Simulation summary

Task: estimate the r2SCAN result for orthorhombic NbNiB2 (space group #62).
Answer: compliances at 0 K (S11) 2.46 1/TPa, compliances at 0 K (S22) 2.65 1/TPa, compliances at 0 K (S33) 2.13 1/TPa, compliances at 0 K (S12) -0.90 1/TPa, compliances at 0 K (S13) -0.28 1/TPa and compliances at 0 K (S23) -0.63 1/TPa

Task: estimate the r2SCAN result for Al6Ge5 (space group R-3c).
Answer: compliances at 0 K (S11 + S12) 5.97 1/TPa, compliances at 0 K (S13) -1.09 1/TPa and compliances at 0 K (S33) 6.25 1/TPa

Q: What does r2SCAN give for orthorhombic ScCr6Ge6 (space group #38)?
A: The compliances at 0 K (S11) is 4.10 1/TPa, the compliances at 0 K (S22) is 6.58 1/TPa, the compliances at 0 K (S33) is 6.04 1/TPa, the compliances at 0 K (S12) is -0.87 1/TPa, the compliances at 0 K (S13) is -0.97 1/TPa and the compliances at 0 K (S23) is -0.47 1/TPa.

Q: What does r2SCAN give for corundum-type Mg4Ta2O9 (space group P-3c1)?
A: The compliances at 0 K (S11 + S12) is 2.78 1/TPa, the compliances at 0 K (S13) is -0.80 1/TPa and the compliances at 0 K (S33) is 3.96 1/TPa.

Task: estimate the r2SCAN result for hexagonal tungsten monocarbide.
Answer: compliances at 0 K (S11 + S12) 1.11 1/TPa, compliances at 0 K (S13) -0.19 1/TPa and compliances at 0 K (S33) 1.08 1/TPa

Task: estimate the r2SCAN result for tetragonal LaMn2Ge2 (space group #139).
Answer: compliances at 0 K (S11 + S12) 6.41 1/TPa, compliances at 0 K (S13) -2.47 1/TPa and compliances at 0 K (S33) 10.0 1/TPa

Q: What does r2SCAN give for orthorhombic Ca2HfO4 (space group #55)?
A: The compliances at 0 K (S11) is 4.62 1/TPa, the compliances at 0 K (S22) is 7.36 1/TPa, the compliances at 0 K (S33) is 3.90 1/TPa, the compliances at 0 K (S12) is -2.07 1/TPa, the compliances at 0 K (S13) is -0.33 1/TPa and the compliances at 0 K (S23) is -1.72 1/TPa.

Task: estimate the r²SCAN+U result for NiSnF6 (space group R-3).
Answer: compliances at 0 K (S11 + S12) 32.6 1/TPa, compliances at 0 K (S13) -9.49 1/TPa and compliances at 0 K (S33) 16.4 1/TPa